Task: estimate the DFT-r2SCAN result for a neutral vacancy on the Mo sublattice (VMo) (site 2 of 2) in MoN [P6₃/mmc, hexagonal] (32 atoms/cell) (remark: doubtful: the average over energy may be far from the value at the Fermi level itself, and can even change the other way).
Answer: N(E) within ~0.4 eV of EF 0.383 states/eV per atom

Q: What does DFT (LDA) give for Si substituting for P (SiP) (next to 3 Al and 1 Ga) in GaAlP₂ [P3m1, trigonal] (1 of 18 replaced) (remark: doubtful: it includes the strain energy of another functional's geometry)?
A: The substitution energy is 2.43 eV.

Task: estimate the DFT-PBEsol result for an InGaTe₂(112̄0) slab [R3̄m, rhombohedral] (film thickness 8.5 Å).
Answer: computed band gap 0.00 eV

Task: estimate the MS2 result for Al₃Ag [Pm3̄m, cubic].
Answer: computed band gap 0.00 eV

Task: estimate the PET-OMAD-S (machine-learned potential) result for the (010) surface of NbSb2 [C2/m] (7.2 Å film).
Answer: surface formation energy 1.34 J/m2

Q: What does DFT-r2SCAN give for LaLuY₂O₆ [Cm, monoclinic]?
A: The formation energy from the elements is -3.81 eV atom⁻¹.

Q: What does rSCAN give for BAlNP [Pmc2₁, orthorhombic] (remark: doubtful: it includes the strain energy of another functional's geometry)?
A: The formation energy from the elements is -0.67 eV atom⁻¹.

Q: What does DFT-PBE give for a nanosheet of VCr₃O₄Cl₄ (remark: doubtful)?
A: The work function Φ is 5.54 eV.

Q: What does DFT (LDA) give for the (11-20) surface of GaAl3As4 [R3m] (6.0 Å film)?
A: The ionization potential (IP) is 5.44 eV.

Q: What does DFT-PBE give for MoP2 [Cmc21]?
A: The atomic volume is 14.8 Å^3/atom.

Q: What does DFT-PBE give for WMoGe₂Si₂ [Cmmm, orthorhombic] (remark: without LO-TO splitting)?
A: The highest-frequency Γ mode without LO–TO splitting is 380 1/cm.

Task: estimate the PET-OMat-S (machine-learned potential) result for ScCoSn [Fmmm, orthorhombic].
Answer: GH 29.48 GPa and Hill Young's modulus EH 80.11 GPa